First-principles data

We ran r2SCAN on the (210) surface of Y-Pd-Zn compound YPdZn in Pnma, No. 62 (terminated by Pd over Y) and found that its γ_surf is 1.1 J m-2.
When Cs3Y2(NH2)9 (11-20) in R-3c, No. 167 (terminated by 2 H over 2 H and 2 Cs) is calculated with r2SCAN, the γ_surf is 0.1 J m-2.
When the (01-1) surface of MgV4O10 (magnesium vanadium oxide) in P-1, No. 2 (terminated by O (out of VO) over V (out of VO) and O) is calculated with r2SCAN+U, the γ_surf is 0.7 J m-2.
When CaCu5-type YFe5 (10-11) (terminated by a half layer of Fe over Fe and YFe2) is calculated with r2SCAN, the γ_surf is 2.0 J m-2.
We ran r2SCAN on the (021) surface of BaRh2Si9 (barium rhodium silicide) in C2/c, No. 15 (terminated by Si over BaRh) and found that its γ_surf is 1.2 J m-2.
We ran r2SCAN+rVV10 on the (010) surface of Sr5Sn2P6 in Pbam (ending in Sr over P) and found that its γ_surf is 0.8 J m-2.
When the (100) surface of GdCoSi3 (gadolinium cobalt silicide) in I4mm, No. 107 (terminated by GdCoSi3 over GdCoSi3) is calculated with r2SCAN, the γ_surf is 1.4 J m-2.
We ran r2SCAN on the (110) surface of Fe3Co in Cmcm (ending in FeCo over 2 Fe) and found that its γ_surf is 2.9 J m-2.
We ran r2SCAN on the (112) surface of Sr-Mg-Zn-Sn compound Sr2MgZn4Sn3 in P-4m2, No. 115 (terminated by ZnSn over Sr2MgZn2Sn) and found that its γ_surf is 0.7 J m-2.
We ran r2SCAN on the (001) surface of Co-Ga compound CoGa5 in I4/mcm, No. 140 (terminated by a half layer of Ga over 2 Ga) and found that its γ_surf is 1.1 J m-2.
When the (10-14) surface of Sr2RhRuO6 (strontium rhodium ruthenium oxide) in R-3, No. 148 (terminated by a half layer of O over a half layer of O and Sr2RhRuO2) is calculated with r2SCAN, the γ_surf is 1.5 J m-2.
When C15 CaAl2 (100) in Fd-3m, No. 227 (terminated by a half layer of Al over Ca) is calculated with r2SCAN, the γ_surf is 1.0 J m-2.